PET-MAD-S 1.6+D3(BJ) (machine-learned potential) predicts that Br₄Fr₂ILi₃ (Cm, no. 8) has a formation energy of -1.91 eV/atom.